Calculated properties

r²SCAN+rVV10//rev-vdW-DF2 gives CH₂OH adsorbed on O-precovered Rh(111) with 11.9 O atoms per nm² (1.01 nm² cell) (remark: the same calculation in rev-vdW-DF2 missed its lab check on clean surfaces; the layer rearranges into a higher form than its reference, and a lower one may exist; the slab's lower magnetic state isn't used) an energy of formation from CH₄(g), H₂O(g) and H₂(g) of 1.23 eV and an adsorption energy penalty vs. the clean surface (positive = weaker binding) of 0.36 eV.
r²SCAN molecular dynamics predicts that the recoil ejection of HfF from the surface of hydroxylated monoclinic HfO2(001), with 7.6 bridging OH per nm², then modified (OH replaced by F: 5.7 per nm²) (kick along the outward normal to the group HfF as a whole with ligands that it shared with its neighbours, which has 4 Hf-O, 1 Hf-F and 1 F-Hf bonds to the surface and whose Hf lies 1.16 Å below the highest atom, 1.06 nm² cell at 0 K, one trajectory after a recoil of 16.4 eV) (remark: may be off, as the trajectory didn't conserve energy well) has a ΔPE at 161.8 fs of 11.01 eV and a ΔPE at 223.3 fs of 11.95 eV.
r²SCAN+rVV10 gives polar orthorhombic (Pca21) ZrO2 with C on 3.12% of the anion sites and compensating vacancies on 3.12% of the O sites (stress-free, Zr32C2O60 cell, uniform polarization reversal with the polar and spacer layers swapping roles) (remark: this method missed its lab check; real films switch at far lower fields) an ideal coercive field from the steepest point of the switching energy profile, forward of 7.6 MV/cm and an intrinsic switching field from the maximum slope of the energy path, backward of 2.4 MV/cm.
ωB97M-V/C-PCM//B3LYP-D4 gives the aqueous cleavage of the Al-P bond of Al(OH)2(H2O)-PH2 (a cluster model of AlP) by H3PO4 (3 further explicit waters, etchant at 1 mol/L, a path on which the metal first binds the new group) (remark: this method missed its lab check; the change with temperature is unreliable; the metal has fewer neighbors than in many solids, so may react far more easily than its film; the metal may hold too few waters; ωB97M-V's barriers on metals are below measured ones) a log10 of the reaction rate per bond in 1/s from the Eyring equation at 80 °C with 1 M etchant of 7.9 and a log10 of the reaction rate per bond in 1/s from the Eyring equation at 160 °C with 1 M etchant of 8.8.
r²SCAN on r²SCAN+rVV10 geometries predicts that an O atom (in C4H10AlO; bonded to C and Al; accepting an H bond from O) of the adsorbed product of the step O-H* + AlMe2(OiPr) → O-AlMe(OiPr)* + CH4 on hydroxylated α-Al₂O₃(0001) termination with 15.3 μ-OH/nm² (coverage 0.73 per nm²) (remark: the product may have lower forms) has a ΔN_Bader of the adsorbate (core-hole state minus ground state, overestimates charge transfer) of 0.14.
DD-PBE0 on HSE06 geometries predicts that the point defect Mn_{Hf} in HfSiO₄ (I4₁/amd) (charge -1, spin 2, about C2v symmetry, nucleus: Hf with 8 O at 2.01 to 2.28 Å, 3.64 Å from the atom with the most spin, mean of 2 alike) has a spin density integrated over the atom's Voronoi cell of 0.003 electrons.
PBEsol ΔSCF on r²SCAN+rVV10 geometries predicts that a C atom (bonded to 3 H and C; 1.8 Å above the adsorbate-free surface's top heavy atom) of intact adsorbed Hf(MeCp)2Me(OMe) on dried amorphous SiO2, with strained, exposed Si and 1.4 free OH per nm² (coverage 0.69 per nm²) (remark: not checked against measurements; one small patch, and a learned potential made the glass; the surface is metastable, as it has a lower form) has a core-level C 1s binding-energy shift (relative to C bonded to 3 H and C in gaseous Hf(MeCp)2Me(OMe), 1.50 Å from its heavy neighbour) of -0.13 eV.
DFT (r2SCAN) predicts that an O atom (bonded to 3 In and 1 Zn; 2.43 Å from the defect) at interstitial H (charge -1; as a hydroxyl; nearest metals In at 2.3 Å, Zn at 2.4 Å, In at 2.5 Å, In at 2.7 Å and In at 2.9 Å) in non-crystalline In–Ga–Zn oxide with [In]:[Ga]:[Zn] = 10:1:1 (remark: such values missed their lab check; a learned potential made the glass; it may ionize in a larger cell; metals trap two of the electrons, and in HSE06 such forms are almost never as stable as charge +1; includes a lasting rearrangement of the glass) has a ¹⁷O NMR quadrupolar coupling parameter C_Q of 2.89 MHz and an electric field gradient asymmetry parameter of 0.39.
DD-r²SCAN predicts that the point defect Au_{Zn} in wurtzite ZnO (P6₃mc) (net spin 0 μB at charge +1 and 1 μB at charge 0) (remark: a lower electronic state was found; such values missed their lab check) has a lattice relaxation energy in charge state +1, starting from the relaxed structure of charge state 0 of 1.23 eV and a lattice relaxation energy in charge state 0, starting from the relaxed structure of charge state +1 of 2.02 eV.
DFT (r2SCAN) predicts that the 14 Zn atoms in non-crystalline In–Ga–Zn oxide with [In]:[Ga]:[Zn] = 3:1:1 (defect-free, quenched sample 5) (remark: such values missed their lab check; a learned potential made the glass) has a mean abs(C_Q) of Zn-67 over all sites of 24.7 MHz and a mean absolute ⁶⁷Zn quadrupolar coupling constant C_Q over the 12 sites coordinated by 4 O atoms of 20.2 MHz.
rev-vdW-DF2 gives Ir(chd)* + O* → Ir(cyclo[CH₂CHCHCHCHCH])* + OH* on Ir(100) (chd: 1,3-cyclohexadiene) a d(C–H) at the transition state for the bond being cleaved of 1.36 Å, a length of the forming H-O bond in the transition state of 1.25 Å, a ν‡ (magnitude of the imaginary frequency, fixed slab) of 1453 1/cm, a net QTAIM charge on the adsorbate in the transition state of -0.34 e and a ZPE(TS) − ZPE(reactant state) of -0.17 eV.
RPBE//rev-vdW-DF2 predicts that the reaction Ru(C2H5)Cp(CO)2* → Ru(cyclo[CCHCHCHCH])(C2H5)(CO)2* + H* on Ru(0001) precovered with 7.5 CO per nm² (1.59 nm² cell) (remark: the reactant is unbound in this method, so this means little) has an activation barrier relative to the adsorbed reactant of 0.71 eV.
rev-vdW-DF2 gives an ordered monolayer of the amine C10H6F17N (R-NH2 → RNH2*, R = 1H,1H,2H,2H-perfluorodecyl) on bare WC(0001), ending in W (3.42 molecules per nm², 1 per cell) (remark: this kind of calculation missed its lab check; such changes were mostly too negative) a work function shift ΔΦ on coating of -1.34 eV.
DFT (r2SCAN) predicts that an O vacancy holding one H in amorphous In-Ga-Sn oxide (In:Ga:Sn = 4:1:1) (charge +1, with H bonded to In at 1.73 Å, Sn at 2.26 Å, and 2.27 Å from the nearest O) (remark: a learned potential made the glass; this method's wavenumbers just missed their lab check) has a highest harmonic vibrational frequency of H of 1800 1/cm and a Bader net charge on hydrogen of -0.39 e.
a mean-field microkinetic model on RPBE//rev-vdW-DF2 (worse than guessing on published processes) gives thermal (plasma-free) ALD of W on W(110), WO₂Cl₂ + B₂H₆ chemistry (doses: 10 Pa for 2 s then 100 Pa for 10 s, with 5 s purges) (remark: this model missed its lab check; saturation is unsure, as dense layers rebuild the surface; no growth of W, with solid B6O favoured; that may be false, as this functional puts deposition too far uphill) a net W GPC at 100 °C of 0.00 atoms/nm².
DD-RSH-CAM predicts that the point defect Ba_{Ta} in orthorhombic Ta₃N₅ (on the 4c site with 6 N neighbours at a mean 2.08 Å) has a trap level E_t − E_v (+/3-) of 1.42 eV and a trap depth E_c − E_t (+/3-) of 0.89 eV.